First-principles data

Q: What does PBEsol give for Co1 Fe2 Pd3 (space group P4/mmm) (remark: without LO-TO splitting)?
A: The highest zone-center phonon is 252 cm-1.

Q: What does MACE-MPA-0 (machine-learned potential) give for Cd1 Hg1 Mg1 Te3 (space group Cm) (remark: without LO-TO splitting)?
A: The highest zone-center phonon is 224 cm-1.

Task: estimate the PBEsol result for Ag4 Ca1 Ga2 Zn1 (space group R-3m) (remark: without LO-TO splitting).
Answer: highest zone-center phonon 209 cm-1

Q: What does PBEsol give for Bi1 F6 In1 (space group R-3) (remark: without LO-TO splitting)?
A: The highest zone-center phonon is 552 cm-1.

Q: What does PET-OMat-S (machine-learned potential) give for F6 Fe1 Y1 (space group Fm-3m) (remark: without LO-TO splitting)?
A: The highest zone-center phonon is 604 cm-1.

Task: estimate the PBEsol result for Ba4 Br1 Sb1 Te2 (space group I4/mmm) (remark: without LO-TO splitting).
Answer: highest zone-center phonon 112 cm-1

Task: estimate the PBEsol result for Au3 In2 Pd1 (space group C2/m) (remark: without LO-TO splitting).
Answer: highest zone-center phonon 171 cm-1

Q: What does PET-OMAD-S (machine-learned potential) give for Rh5 Ti1 (space group Cmmm) (remark: without LO-TO splitting)?
A: The highest zone-center phonon is 255 cm-1.

Task: estimate the PBEsol result for Ga2 O7 Si2 (space group C2/m) (remark: without LO-TO splitting).
Answer: highest zone-center phonon 1192 cm-1

Task: estimate the PET-OMAD-S (machine-learned potential) result for N2 Sc4 Se3 (space group C2/m) (remark: without LO-TO splitting).
Answer: highest zone-center phonon 701 cm-1

Q: What does PBEsol give for Pt3 V1 Zn2 (space group P4/mmm) (remark: without LO-TO splitting)?
A: The highest zone-center phonon is 283 cm-1.

Q: What does PBEsol give for RbMnVCl6 (space group P312) (remark: without LO-TO splitting)?
A: The highest zone-center phonon is 317 cm-1.

Q: What does PBEsol give for Fe1 Rh1 Ta1 Zn1 (space group F-43m) (remark: without LO-TO splitting)?
A: The highest zone-center phonon is 243 cm-1.

Q: What does PET-MAD-S 1.6 (machine-learned potential) give for TiTa2Mo6 (space group P-31m) (remark: without LO-TO splitting)?
A: The highest zone-center phonon is 231 cm-1.

Q: What does PBEsol give for Ag1 Al1 Ca1 Y1 (space group F-43m) (remark: without LO-TO splitting)?
A: The highest zone-center phonon is 232 cm-1.

Q: What does MACE-MPA-0 (machine-learned potential) give for S6 Sn5 (space group C2/m) (remark: without LO-TO splitting)?
A: The highest zone-center phonon is 246 cm-1.